Calculated properties

Calculations on Cs4Au2PSb (Amm2) with HSE06 yield a ρ_calc of 5.662 g/cm3, an average nearest-neighbor distance ⟨d_NN⟩ of 3.082 Å, a length of lattice vector a of 7.092 Å, a cell length b of 11.39 Å, a c of 7.831 Å and an average distance from the Sb site to its 2 nearest neighbors of 2.679 Å.
With r²SCAN, we obtain for Ag8CuBi3 (P3m1) a ρ_calc of 10.19 g/cm3, an average nearest-neighbor distance ⟨d_NN⟩ of 2.860 Å, a length of lattice vector a of 3.201 Å, a c of 28.53 Å and an avg. 1NN shell distance (Bi site) of 3.184 Å.
Calculations on ordered Pt3Te0.5Se3.5 (Cm) with r2SCAN+rVV10 yield a ρ_calc of 10.73 g/cm3, an average nearest-neighbor distance ⟨d_NN⟩ of 2.485 Å, a length of lattice vector a of 23.32 Å, a cell length b of 3.775 Å, a c of 6.535 Å and a ∠(a, c) of the conventional cell of 95.33 °.
Calculations on C26H18N4Ni (Cmc21) (under an applied pressure of 1 GPa) with r2SCAN+rVV10 yield a ρ_calc of 1.767 g/cm3, an average nearest-neighbor distance ⟨d_NN⟩ of 1.170 Å, a minimum distance from N to its nearest neighbors of 1.322 Å and a longest center-to-vertex distance in the N coordination polyhedron of 1.397 Å.
With r²SCAN, we obtain for BaMg5Hg2 (Immm) a ρ_calc of 5.209 g/cm3, an average nearest-neighbor distance ⟨d_NN⟩ of 2.908 Å, a length of lattice vector a of 4.552 Å, a cell length b of 8.342 Å, a c of 11.08 Å and an average distance from the Hg site to its 7 nearest neighbors of 2.891 Å.
Calculations on LiAgScAlSe4 (Aem2) with HSE06 yield a ρ_calc of 4.071 g/cm3, an average nearest-neighbor distance ⟨d_NN⟩ of 2.441 Å, a length of lattice vector a of 8.452 Å, a cell length b of 8.171 Å and a c of 11.87 Å.
Calculations on SnPt3Te8 (P2/m) with PBEsol yield a ρ_calc of 9.362 g/cm3 and an average nearest-neighbor distance ⟨d_NN⟩ of 2.720 Å.
With r²SCAN, we obtain for Zr2CoSi2 (Immm) a ρ_calc of 6.254 g/cm3, an average nearest-neighbor distance ⟨d_NN⟩ of 2.479 Å, a length of lattice vector a of 3.671 Å, a cell length b of 5.187 Å, a c of 8.300 Å and an average distance from the Co site to its 4 nearest neighbors of 2.275 Å.
With PBEsol, we obtain for Na2GeN2 (C2/m) a ρ_calc of 3.009 g/cm3, an average nearest-neighbor distance ⟨d_NN⟩ of 1.982 Å, a length of lattice vector a of 5.094 Å, a cell length b of 5.097 Å, a c of 6.724 Å and a ∠(a, c) of the conventional cell of 112.0 °.
Calculations on Ag2Fe3Ge (R-3m) with PBEsol (remark: not the ground state) yield a ρ_calc of 9.234 g/cm3, an average nearest-neighbor distance ⟨d_NN⟩ of 2.560 Å, a length of lattice vector a of 4.920 Å, a c of 11.73 Å and an average distance from the Ag site to its 16 nearest neighbors of 2.891 Å.
With PBEsol, we obtain for ordered Zn0.8Hg0.2O (I4/m) a ρ_calc of 8.384 g/cm3, an average nearest-neighbor distance ⟨d_NN⟩ of 2.063 Å, a length of lattice vector a of 7.029 Å and an average distance from the Zn site to its 6 nearest neighbors of 2.177 Å.
With r²SCAN, we obtain for PtPd2Tl (P4/mmm) a ρ_calc of 15.22 g/cm3, an average nearest-neighbor distance ⟨d_NN⟩ of 2.851 Å, a length of lattice vector a of 4.112 Å, a c of 3.950 Å and an average distance from the Tl site to its 12 nearest neighbors of 2.870 Å.
Calculations on Ag5Mn2Sb (I4mm) with r²SCAN yield a ρ_calc of 8.870 g/cm3, an average nearest-neighbor distance ⟨d_NN⟩ of 2.861 Å, a length of lattice vector a of 4.142 Å, a c of 16.82 Å and an average distance from the Ag site to its 12 nearest neighbors of 2.960 Å.
Calculations on Pt3Ga2 (P-3m1) with r²SCAN yield a ρ_calc of 14.32 g/cm3, an average nearest-neighbor distance ⟨d_NN⟩ of 2.540 Å, a length of lattice vector a of 4.295 Å, a c of 5.258 Å and an avg. 1NN shell distance (Pt site) of 2.722 Å.
With HSE06, we obtain for Zn2Ti2SnO8 (C2/m) a ρ_calc of 5.190 g/cm3, an average nearest-neighbor distance ⟨d_NN⟩ of 1.931 Å, a length of lattice vector a of 10.37 Å, a cell length b of 6.073 Å, a c of 5.216 Å and a ∠(a, c) of the conventional cell of 112.8 °.
Calculations on Nb3W5 (Im-3m) ((001) biaxial strain, ε = -2.4%) with r²SCAN yield a ρ_calc of 15.44 g/cm3, an average nearest-neighbor distance ⟨d_NN⟩ of 2.757 Å, a minimum distance from W to its nearest neighbors of 2.757 Å, a longest center-to-vertex distance in the W coordination polyhedron of 2.757 Å and a lattice strain Δd/d_0 of the (001) planes of 2.163 %.
Calculations on Ti3S5Se (R3) with r2SCAN+rVV10 yield a ρ_calc of 3.575 g/cm3, an average nearest-neighbor distance ⟨d_NN⟩ of 2.431 Å, a length of lattice vector a of 5.946 Å, a c of 17.42 Å and an average distance from the Ti site to its 6 nearest neighbors of 2.442 Å.
Calculations on Ir4AuSn5 (P4/mmm) with PBEsol yield a ρ_calc of 14.33 g/cm3, an average nearest-neighbor distance ⟨d_NN⟩ of 2.820 Å, a length of lattice vector a of 3.274 Å and an avg. 1NN shell distance (Ir site) of 2.985 Å.
Calculations on YNiPb2 (Cmcm) with r²SCAN yield a ρ_calc of 9.683 g/cm3, an average nearest-neighbor distance ⟨d_NN⟩ of 2.703 Å, a length of lattice vector a of 4.386 Å, a cell length b of 18.38 Å, a c of 4.783 Å and an avg. 1NN shell distance (Pb site) of 2.692 Å.
Calculations on InB4P2As3 (Imm2) with r²SCAN yield a ρ_calc of 4.939 g/cm3, an average nearest-neighbor distance ⟨d_NN⟩ of 2.086 Å, a length of lattice vector a of 3.368 Å, a cell length b of 18.20 Å, a c of 4.878 Å and an average distance from the B site to its 4 nearest neighbors of 2.064 Å.
Calculations on Pb3Si4C3 (R3m) with r²SCAN yield a ρ_calc of 6.360 g/cm3, an average nearest-neighbor distance ⟨d_NN⟩ of 2.071 Å, a length of lattice vector a of 3.573 Å, a c of 54.54 Å and an avg. 1NN shell distance (Pb site) of 2.636 Å.
Calculations on HgSnSTe (P4/mmm) with r²SCAN yield a ρ_calc of 7.424 g/cm3, an average nearest-neighbor distance ⟨d_NN⟩ of 2.845 Å, a length of lattice vector a of 4.339 Å, a c of 5.689 Å and an average distance from the Hg site to its 6 nearest neighbors of 2.994 Å.
With r²SCAN, we obtain for HfRh4Ag2Si (P4/mmm) a ρ_calc of 11.57 g/cm3, an average nearest-neighbor distance ⟨d_NN⟩ of 2.655 Å, a length of lattice vector a of 4.321 Å, a c of 6.408 Å and an avg. 1NN shell distance (Ag site) of 2.804 Å.
Calculations on Mn3NbZn8 (P3m1) with r²SCAN yield a ρ_calc of 7.406 g/cm3, an average nearest-neighbor distance ⟨d_NN⟩ of 2.586 Å, a length of lattice vector a of 4.985 Å, a c of 8.134 Å and an average distance from the Mn site to its 16 nearest neighbors of 2.957 Å.
Calculations on SnCdSe2 (P3m1) with r²SCAN yield a ρ_calc of 4.942 g/cm3, an average nearest-neighbor distance ⟨d_NN⟩ of 2.728 Å, a length of lattice vector a of 4.308 Å, a c of 24.40 Å and an average distance from the Sn site to its 4 nearest neighbors of 2.927 Å.
Calculations on SnC (P-6m2) with r²SCAN yield a ρ_calc of 7.493 g/cm3, an average nearest-neighbor distance ⟨d_NN⟩ of 2.445 Å, a length of lattice vector a of 3.320 Å, a c of 3.034 Å and a d_min(Sn–any atom) of 2.445 Å.
Calculations on GaAl3NAs3 (P3m1) with r²SCAN yield a ρ_calc of 4.161 g/cm3, an average nearest-neighbor distance ⟨d_NN⟩ of 2.235 Å, a length of lattice vector a of 3.801 Å, a c of 12.42 Å and an average distance from the N site to its 4 nearest neighbors of 2.142 Å.
Calculations on TaIr2Al5 (I4/mmm) with r²SCAN yield a ρ_calc of 9.808 g/cm3, an average nearest-neighbor distance ⟨d_NN⟩ of 2.599 Å, a length of lattice vector a of 4.031 Å, a c of 14.59 Å and an average distance from the Ir site to its 12 nearest neighbors of 2.666 Å.
With r²SCAN, we obtain for Nb4Ge2BC (P312) a ρ_calc of 7.682 g/cm3, an average nearest-neighbor distance ⟨d_NN⟩ of 2.345 Å, a length of lattice vector a of 5.672 Å, a c of 12.56 Å and an average distance from the Ge site to its 12 nearest neighbors of 2.991 Å.
With r2SCAN+D3(BJ), we obtain for GaSeS (P-1) a ρ_calc of 4.383 g/cm3, an average nearest-neighbor distance ⟨d_NN⟩ of 2.305 Å, a length of lattice vector a of 3.797 Å, a cell length b of 5.707 Å, a c of 6.722 Å and an average distance from the Ga site to its 3 nearest neighbors of 2.324 Å.
With r²SCAN, we obtain for MgCdSi2As4 (Ama2) a ρ_calc of 4.239 g/cm3, an average nearest-neighbor distance ⟨d_NN⟩ of 2.401 Å, a length of lattice vector a of 8.275 Å, a cell length b of 8.319 Å and a c of 11.21 Å.
With PBEsol, we obtain for FeCoPd4Pt10 (C2/m) a ρ_calc of 17.47 g/cm3, an average nearest-neighbor distance ⟨d_NN⟩ of 2.653 Å, a length of lattice vector a of 6.013 Å, a cell length b of 16.33 Å, a c of 5.400 Å and a ∠(a, c) of the conventional cell of 116.7 °.